Computed values

According to DFT-r2SCAN, W substituting for Zr in zirconium niobium carbide ZrNb3C4 [No. 166] (site fraction 1/4) has a substitution energy of 2.55 eV. According to PBE+D4, S substituting for Te in In3GaTeSe3 [P3m1] (1 in 4) (remark: doubtful: it includes the strain energy of another functional's geometry) has a substitution energy of -0.90 eV. At the PET-MAD-S 1.6 (machine-learned potential) level, As substituting for Pb in Sn2PbSi [P21/m] (1 in 8) shows a substitution energy of -0.23 eV. According to SCAN, Pb substituting for Al in Heusler NbRu2Al (site fraction 1/8) (remark: doubtful: it includes the strain energy of another functional's geometry) has a substitution energy of 3.75 eV. At the MACE-MPA-0 (machine-learned potential) level, Ge substituting for P in cubic aluminum phosphide (site fraction 1/16) shows a substitution energy of 1.80 eV. According to MACE-MPA-0 (machine-learned potential), S substituting for N (next to 3 Si) in Ge3Si3N8 [No. 146] (site fraction 1/16) has a substitution energy of 1.84 eV. At the SevenNet-0 (machine-learned potential) level, As substituting for Ge in MoGeSi [I4mm] (1 in 9) shows a substitution energy of 0.20 eV. According to PET-OMat-S (machine-learned potential), Zn substituting for Si (next to 2 Ge, 3 Mo, 3 Si and 2 W) in W2MoGe2Si4 [Cm] (1 in 12) has a substitution energy of 1.00 eV. At the revPBE level, Pt substituting for Co in FeCoNi intermetallic [No. 107] (site fraction 1/9) (remark: doubtful: it includes the strain energy of another functional's geometry) shows a substitution energy of -0.42 eV. At the PBEsol+D3(BJ) level, Bi substituting for Se (site 3 of 3) in Sn4S5Se3 [No. 6] (site fraction 1/6) (remark: doubtful: it includes the strain energy of another functional's geometry) shows a substitution energy of 1.14 eV. At the DFT-PBEsol level, Ge substituting for As (site 2 of 2) in In5P3As2 [No. 8] (site fraction 1/6) shows a substitution energy of 1.16 eV. According to PET-OMat-S+D3(BJ) (machine-learned potential), Mg substituting for Sb (next to 3 Se and 3 Te) in Sb2SeTe2 [No. 160] (site fraction 1/14) has a substitution energy of -1.73 eV. According to DFT-r2SCAN, Zr substituting for Y in tetragonal yttrium dicarbide [No. 139] (site fraction 1/8) has a substitution energy of 0.89 eV. According to PET-OMAD-S (machine-learned potential), vanadium substituting for W in a sheet of WSe2 (tungsten diselenide) (site fraction 1/12) has a substitution energy of -0.69 eV. According to DFT (LDA), S substituting for N (site 4 of 4) in Si2GeN4 [P21/m] (1 in 16) (remark: doubtful) has a substitution energy of 3.68 eV. According to DFT-PBE, Sn substituting for P in In4PAs2Sb [No. 156] (site fraction 1/4) (remark: doubtful: it includes the strain energy of another functional's geometry) has a substitution energy of 0.97 eV. At the PET-OMat-S (machine-learned potential) level, S substituting for N (site 1 of 4) in α-silicon nitride (site fraction 1/16) shows a substitution energy of 4.00 eV. At the LAK level, Co substituting for Ti in O3-NaTiO2 [R-3m] (1 in 7) (remark: doubtful: it includes the strain energy of another functional's geometry) shows a substitution energy of 2.16 eV. According to MACE-MPA-0 (machine-learned potential), Hf substituting for Mo (site 1 of 2) in TaNbMo2P4 [Amm2] (1 in 6) has a substitution energy of -1.01 eV. At the SevenNet-l3i5 (machine-learned potential) level, Ni substituting for Ir in Al2Ir intermetallic [No. 123] (site fraction 1/8) shows a substitution energy of 0.64 eV. According to DFT-PBE, Se substituting for S (site 2 of 2) in Ca2HfZrS6 [R3] (1 in 18) has a substitution energy of 0.30 eV. According to SevenNet-0+D3(BJ) (machine-learned potential), S substituting for N (site 1 of 8) in GeSi5N8 [No. 6] (site fraction 1/24) has a substitution energy of 2.96 eV. According to DFT-r2SCAN, Mo substituting for Zr in hafnium zirconium carbide HfZrC2 [No. 166] (+1% (0001) biaxial strain ({111} of the parent cubic lattice), 1 out of 8 replaced) has a substitution energy of 2.30 eV. At the PET-OMAD-S (machine-learned potential) level, Sb substituting for Si in lithium rhodium silicide LiRh2Si2 [No. 127] (site fraction 1/12) shows a substitution energy of 1.94 eV. According to vdW-DF-cx, Sb substituting for Se (next to 3 Ti) in titanium tin selenide TiSnSe4 [No. 164] (site fraction 1/16) (remark: doubtful: it includes the strain energy of another functional's geometry) has a substitution energy of 1.72 eV. At the PET-MAD-S 1.6 (machine-learned potential) level, N substituting for C (next to 4 Hf and 2 Ti) in hafnium titanium carbide Hf3TiC4 [No. 221] (site fraction 1/16) shows a substitution energy of -2.31 eV. According to PET-MAD-S 1.6 (machine-learned potential), C substituting for B in MoB4 [Immm] (1 in 20) has a substitution energy of 1.74 eV. According to DFT-PBEsol, P substituting for Si (site 1 of 15) in GeSi15 [No. 156] (site fraction 1/45) has a substitution energy of 0.20 eV. At the DFT-PBEsol level, Ag substituting for Mg in barium magnesium phosphide BaMg2P2 [No. 164] (site fraction 1/12) shows a substitution energy of 1.88 eV. At the DFT-r2SCAN level, F substituting for O (site 1 of 3) in Sn3GeO8 [No. 71] (site fraction 1/16) shows a substitution energy of 0.37 eV. According to DFT-PBE, Sb substituting for Ge in GeSiO4 [No. 109] (site fraction 1/6) (remark: doubtful: it includes the strain energy of another functional's geometry) has a substitution energy of 3.52 eV. At the DFT-PBEsol level, Ir substituting for Rh in rhodium cobalt silicide RhCo3Si4 [No. 146] (+1.6% (0001) biaxial strain ({111} of the parent cubic lattice), 1 out of 4 replaced) (remark: doubtful: it includes the strain energy of another functional's geometry) shows a substitution energy of 0.28 eV.